ilmenite cadmium metastannate
functional: DFT (PBE)
energy relative to the Cm structure: -126.2 meV/atom